## aqueous Si(GeH3)(OH)2-GeH3 + HF reaction (Si–Ge cleavage, SiGe cluster model), 2 added explicit waters, c(etchant) = 1 mol/L, along the associative path
PBE0-D3(BJ)/SMD//B3LYP-D4 results
remark: this method missed its lab check; in ωB97M-V/SMD it lies below a neighboring minimum, so is no barrier from that side
G(TS3, 2 H transfers) − ΣG(isolated reactants) at 25 °C: 47.6 kJ mol⁻¹